DFT (r2SCAN) run on zinc-blende AlAs, point defect Ir_{Al} (remark: this charge state isn't settled) finished: distance from the Ir atom to its nearest neighbour, As (charge 0) = 2.40 Å, displacement of the Ir atom from the lattice site (charge 0) = 0.20 Å, distance from the Ir atom to its nearest neighbour, As (charge -1) = 2.45 Å, displacement of the Ir atom from the lattice site (charge -1) = 0.02 Å
hybrid DFT (HSE06) run on cubic GaAs, point defect Ir_{Ga} finished: distance from the Ir atom to its nearest neighbour, As (charge +2) = 2.37 Å, displacement of the Ir atom from the lattice site (charge +2) = 0.08 Å, distance from the Ir atom to its nearest neighbour, As (charge +1) = 2.38 Å, displacement of the Ir atom from the lattice site (charge +1) = 0.04 Å, distance from the Ir atom to its nearest neighbour, As (charge 0) = 2.36 Å, displacement of the Ir atom from the lattice site (charge 0) = 0.21 Å